DFT results

Task: estimate the result of a collision-limit estimate on r2SCAN-D4//PBE0-D3(BJ) with Lindemann falloff for the gas-phase reaction CH3CH2N(CH3)CH3 → N(CH3)2 + C2H5 (remark: not checked against measurements).
Answer: log10 of the upper-bound first-order rate constant (s⁻¹) at 300 °C under 100 Pa of N2 -5.4